With optB86b-vdW, we obtain for a bilayer of α-In2Se3-type In2Te3 (fourfold side down) sliding from AbBcA BaAcB to AbBcA CbBaC stacking (stacking notation starts at the bottom, capitals mark anions) (remark: not checked against measurements; rough, as the gap is nearly or fully closed; a layer's own planes slip at some shifts, so it may keep its form only by symmetry) a change in the electrostatic potential step (vacuum above minus below) of -29.9 mV and a switchable 2D polarization (half the magnitude of the change in the vertical dipole per area) of 0.132 pC/m. Calculations on an O atom (bonded to 4 In; 3.75 Å from the defect) at an O vacancy (charge +2; the missing O was bonded to 3 In; nearest metals In at 2.2 Å, In at 2.3 Å, In at 2.4 Å, Ga at 3.6 Å and Ga at 3.8 Å) in amorphous In-Ga mixed oxide with a molar In-to-Ga ratio of 3:1 with HSE06 on r²SCAN geometries (remark: such values missed their lab check; a learned potential made the glass; includes a lasting rearrangement of the glass) yield a quadrupole coupling C_Q of ¹⁷O of 2.69 MHz. With DD-r²SCAN, we obtain for Fe on Hf's site in HfSiO4 [I41/amd] (in its lowest form at each charge) (remark: not checked against measurements) a transition level above valence band (-1/-2) of 4.97 eV, a pressure coefficient of the transition level's height above the valence band (-1/-2) of 44 meV/GPa and a pressure coefficient of the transition level's depth below the conduction band (-1/-2) of -20 meV/GPa. With DD-r²SCAN, we obtain for Sc on Hf's site next to a vacancy of O in HfZrO4 [Pc] (on the O site with 2 Hf + 2 Zr neighbours at a mean 2.19 Å, net spin 0 μB at charge -1 and 1 μB at charge -2) (remark: the pair isn't bound at some charges) a mass-weighted displacement ΔQ between the charge states (-1/-2) of 2.02 amu^½ Å and a largest displacement of an atom between the charge states (-1/-2) of 0.12 Å. With DD-RSH-CAM, we obtain for Rh$_{\mathrm{Ge}}$ in ordered GeSe$_{0.75}$S$_{0.25}$ [P$\bar{1}$] (ordered alloy, Wyckoff 2i, site coordination 1 S + 2 Se, d$_{avg}$ = 2.53 Å) (remark: less sure for a partly filled d or f shell; a lower state may be missing) a transition level above valence band (+1/0) of 0.26 eV, a transition level below conduction band (+1/0) of 1.16 eV, a transition level above valence band (0/-1) of 0.78 eV and a transition level below conduction band (0/-1) of 0.63 eV. Calculations on the recoil ejection of Mo from the surface of initially bare Mo(110), then modified (added F: 1.2 per nm²) (kick along the outward normal to the Mo atom, which has 10 Mo-Mo and 1 Mo-F bonds to the surface and lies 1.48 Å below the highest atom, 0.84 nm² cell at 0 K) with r²SCAN+rVV10 on r²SCAN geometries (remark: the same calculation in r2SCAN missed its lab check on differences between elements' cohesive energies) yield a frozen-atom removal energy (to take neutral Mo far away with every atom frozen) of 7.41 eV. With r²SCAN ΔSCF on r²SCAN+rVV10 geometries, we obtain for an In atom (in C2H6In; bonded to 2 C, and to As of the surface) of the adsorbed product of the step InMe3 → InMe2* + Me* on clean InAs(110) surface (adsorbed at an areal density of 0.64/nm²) (remark: its lab check passed, but had no case like this; its calibration, in a metal, may not carry over; the product may have lower forms) a core-level In 3d5/2 binding energy (from the vacuum level of the adsorbate-free surface, calibrated to one measured line) of 449.63 eV. Calculations on the aqueous cleavage of the Si-Si bond of SiHF-Si on an edge of a ten-atom silicon cage capped with H, as on a (100) face (a cluster model of silicon), by water (helped by H$_3$PO$_4$) (3 added explicit waters, c(etchant) = 1 mol/L, associative path instead of the lowest path located) with ωB97M-V/SMD//B3LYP-D4 (remark: this method missed its lab check) yield a Gibbs energy barrier at 25 °C (largest rise from the reactants or any minimum reached first) of 101.6 kJ/mol. With r²SCAN on HSE06 geometries, we obtain for the Y$_{\mathrm{Al}}$–Ti$_{\mathrm{Al}}$ complex in wurtzite AlN [P6$_3$mc] (charge -1, spin 1, about Cs symmetry, nucleus: N with 2 Al at 1.81 Å, 1 Y at 2.12 Å and 1 Ti at 2.18 Å, 2.18 Å from the atom with the most spin) a quadrupole coupling eQVzz/h of ¹⁴N of -1.27 MHz and a net spin on the atom (in its Voronoi cell) of 0.058 electrons. With r2SCAN meta-GGA, we obtain for Si at the Σ11 (332)[1-10] symmetric tilt grain boundary in fcc Al (substituting for Al 1.3 Å from the boundary plane, one solute atom per 1.12 nm²) (remark: this method missed its lab check) a segregation energy from a substitutional site in bulk Al (negative if bound) of -0.24 eV. Calculations on Sb2Te3 [R-3m] (tetradymite structure, in tension along [2-1-10], other stresses relaxed) with r²SCAN+rVV10 (remark: past the first instability in r2SCAN+rVV10) yield a strain energy (at 7.5% tensile strain) of 28.1 meV/atom, a strain energy (at 10% tensile strain) of 47.3 meV/atom, a strain energy (at 12.5% tensile strain) of 69.1 meV/atom, a strain energy (at 13.8% tensile strain) of 80.5 meV/atom, a strain energy (at 15% tensile strain) of 91.9 meV/atom and a strain energy (at 17.5% tensile strain) of 115.5 meV/atom. Calculations on Zn-doped InSb (F-43m, 4.5×10²⁰ cm⁻³, 3.12% of In sites substituted) (periodic doping with neutral atoms, cell held at the pristine r2SCAN+rVV10 size and shape) with r2SCAN meta-GGA (remark: the same calculation in HSE06 missed its lab check) yield a change from spin-orbit coupling in the optical effective mass (undoped host with as many holes in rigid bands) of 25 %.